Computed values

N$_2$ over Mo(110) half covered by a (2×1) O adlayer in threefold hollows (molecular adsorbate, areal density 0.89 nm⁻²) was studied in rev-vdW-DF2, where its shortest bond length between an N atom of the adsorbate and an Mo atom of the surface equals 2.14 Å. Within r2SCAN+rVV10//rev-vdW-DF2, the reaction of Al(CH$_3$CH(CH$_2$)CH$_3$)3Cl* with RuCl(CO)$_3$* to form Al(CH$_3$CH(CH$_2$)CH$_3$)2Cl* and Ru(CH$_3$CH(CH$_2$)CH$_3$)Cl(CO)$_3$* on aluminum-terminated RuAl(100) (remark: the same calculation in rev-vdW-DF2 missed its lab check; a much lower path may exist) is found to have an activation barrier with respect to the separately adsorbed reactants of 2.00 eV. the reactant-side complex of the vapor-phase reaction between C$_6$H$_5$NH$_2$ and Si(O)(OSiH$_3$)$_2$ that produces Si(OH)(OSiH$_3$)$_2$(NHC$_6$H$_5$) (singlet; second reactant: a molecular model of a silanone, which is an Si=O; surface modeled: silica) was studied in PBE0-D3(BJ)//ωB97X-D3(BJ) (remark: not checked against measurements), where its enthalpy minus the summed enthalpies of the isolated reactants, all at 298 K equals -135.3 kJ/mol. N on O's site next to Sn on Hf's site in monoclinic HfO2 (space group P21/c) (charge +4, at a 3-fold site of O, C1 symmetry, local vibrational mode: the 2nd highest of 2, an asymmetric O-N-O stretch) was studied in PBEsol at r2SCAN's lattice (remark: its lab check passed, but had no case like this), where its harmonic vibrational frequency equals 914 cm^-1. Within PBEsol + Boltzmann transport with a constant mean free path, HfNiSi (space group #62) (r2SCAN-relaxed structure, b < a < c) (remark: the same calculation in r2SCAN missed its lab check) is found to have an apparent carrier concentration from the magnitude of the mean Hall coefficient at 295 K of 0.203 ×10²² cm⁻³ and a Hall mobility at 295 K normalized to a 1 nm mean free path of 3.10 cm² V⁻¹ s⁻¹. Within HSE06 ΔSCF on r2SCAN+rVV10 geometries, a surface Ga atom (bonded to 4 O, and to S of the adsorbate; 1.7 Å below the adsorbate-free surface's top heavy atom) beside intact adsorbed H2S on clean amorphous InGaZnO$_4$ surface (surface coverage 0.86 nm⁻²) (remark: its lab check passed, but had no case like this; one small patch, and a learned potential made the glass; its calibration, in a metal, may not carry over; at best metastable, as a reacted form is lower) is found to have a Ga 2p3/2 binding energy (referenced to the vacuum level of the adsorbate-free surface, calibrated to one measured line) of 1122.99 eV. Interstitial H at the 1/2⟨111⟩ edge dislocation in Fe (space group Im-3m) (Burgers vector 1/2⟨111⟩, line along ⟨112⟩, glide plane (110), one defect per 7.0 Å of line) was studied in RPBE, where its d$_{NN}$(H) in the bulk equals 1.67 Å and its Lowdin charge of H, bulk equals -0.26 e. Within r²SCAN, nitrogen substituting for oxygen in amorphous indium gallium zinc oxide (In:Ga:Zn = 2:1:1) (O position with first-shell Zn at 1.99, 2.02 Å and In at 2.15, 2.17 Å in the undefected host, E$_F$ at the CB minimum, (1/2)N$_2$ and (1/2)O$_2$ as energy references) (remark: a learned potential made the glass; not checked against measurements, and a related check on crystals missed; a single hole may be bound too weakly; one site in one model) is found to have an E^f (q = 0) of 4.76 eV. Heusler Ni$_2$SnZr (r²SCAN geometry) was studied in r2SCAN + Boltzmann transport with a constant mean free path (remark: not checked against measurements), where its Δρ$_⊥$/ρ$_0$ (orbital, averaged over three axes, Bλ = 100 T·nm) equals 0.61 %, its Δρ$_⊥$/ρ$_0$ (orbital, averaged over three axes, Bλ = 1000 T·nm) equals 38 %, its relative resistivity change from orbital motion in a longitudinal magnetic field, averaged over three axes at Bℓ = 100 T nm equals 0.15 % and its relative resistivity change from orbital motion in a longitudinal magnetic field, averaged over three axes at Bℓ = 1000 T nm equals 2.7 %. Within PBEsol + transition-state theory with r2SCAN vibrations, RuSi (space group Pm-3m) (stoichiometric crystal) (remark: the same calculation in r2SCAN missed its lab check on diffusion in compounds; a lower path may exist) is found to have an Arrhenius activation energy of the Ru net-transport diffusion coefficient (not the tracer one) at 300 °C of 4.31 eV, a log10 D_Ru (cm²/s) at 100 °C, net transport, not tracer of -57.2, a log10 D_Ru (cm²/s) at 300 °C, net transport, not tracer of -36.9 and a log10 D_Ru (cm²/s) at 400 °C, net transport, not tracer of -31.3. Ru on Ga's site in wurtzite GaN (space group P63mc) (net spin 0 μB at charge +1 and 1 μB at charge 0) was studied in HSE, where its ε(+/0) − E$_v$ equals 2.42 eV and its E$_c$ − ε(+/0) equals 0.79 eV. the Mo-terminated A15 Mo3Al(001) / 8.2 O atoms per nm² / AlMo2-terminated A15 Mo3Al(001) junction (listed in order from bottom to top, close-packed rows aligned in plane) was studied in LAK + Landauer transport (remark: the same calculation in r2SCAN missed its lab check on sharp joins of pure metals; an idealized interface; a lower structure may exist), where its area-specific resistance equals 2.88 fΩ m², its average reflection probability R equals 62.6 % and its area-normalized Landauer conductance equals 0.2174 ×10¹⁵ S/m². An O atom (bonded to S, and to Ti of the surface) of intact adsorbed MeSO3H on pristine TiN(100) (surface coverage 0.86 nm⁻²) was studied in r2SCAN ΔSCF on r2SCAN+rVV10 geometries (remark: its lab check passed, but had no case like this; at best metastable, as a reacted form is lower), where its Fermi-referenced O 1s XPS binding energy calibrated to a single measured peak equals 534.19 eV. Within HSE06 on r2SCAN geometries, an In atom (neighbours O at 2.13, 2.15, 2.16, 2.17, 2.18 and 2.42 Å; nearest metal Ga at 2.86 Å; 5.12 Å from the defect) at an O vacancy holding one H (charge 0; as H on metal; the missing O was bonded to 1 Ga and 3 Zn; nearest metals Zn at 1.7 Å, Ga at 1.8 Å, Zn at 2.0 Å, In at 3.2 Å and Ga at 3.5 Å) in amorphous 3:2:1 indium-gallium-zinc oxide (remark: a learned potential made the glass; this form is never the stable one in HSE06) is found to have an integrated s spin density within the atom's PAW sphere of 0.002 electrons, a p-projected spin density integrated over the atomic PAW sphere of 0.002 electrons and a local d spin magnetization in the PAW sphere of 0.002 electrons. The etch reaction 1/2 Al2O3(s) + 3 H(Me2amd)(g) → Al(Me2amd)3(g) + 1.5 H2O(g) (Me2amd = N,N'-dimethylacetamidinate) of Al$_2$O$_3$ in its bulk form (space group R-3c) was studied in ωB97M-V//r2SCAN+rVV10 (remark: only r2SCAN+rVV10 has a lab check's verdict), where its overall reaction energy per removed atom equals 1.92 eV. Within B3LYP-D4/C-PCM, the transition state of the first step in aqueous-phase Sn-O cleavage of the SnO$_2$ model compound Sn(OH)$_2$F-OSn(OH)$_3$ by F⁻ (3 further explicit waters, etchant at 1 mol/L, a path on which the metal first binds the new group; at this point: Sn-F forms) is found to have a Sn–O distance to the leaving group of 2.126 Å, an absolute value of the imaginary frequency of 85 cm^-1, a length of the forming Sn–F bond of 2.986 Å and an angle of the bond being formed to the leaving-group bond of 74 degrees.